Calculated properties

formula  case  functional  remark  length of the breaking Si-H bond in the transition state [Å]  transition-state imaginary-mode wavenumber with immobile slab atoms, sign dropped [1/cm]  total net Bader charge of the adsorbed species in the TS geometry [e]  ZPE(TS) − ZPE(reactant state) [eV]
SiH<sub>2</sub>I<sub>2</sub>* → SiHI<sub>2</sub>* + H* on CoSi(100) (Co/Si-terminated) with 3.2 nm⁻² of preadsorbed N,N'-dimethylacetamidinate  1.56 nm² cell, Me-amd: N,N'-dimethylacetamidinate  rev-vdW-DF2  the layer has a lower arrangement that the search missed; the barrier may be too low, as DFT didn't follow the whole path  2.32  388  -0.48  -0.08
H loss from adsorbed SiH<sub>2</sub>I<sub>2</sub> to give SiHI<sub>2</sub>* and H* on the Ni/Si termination of NiSi(111) after preadsorption of 2.6 PF<sub>3</sub>/nm²  periodic surface cell of 1.16 square nanometres  rev-vdW-DF2  the barrier may be too high, as the path starts above the reactants' lowest state; the layer rearranges into a higher form than its reference, and a lower one may exist  1.61  79  -0.01  -0.04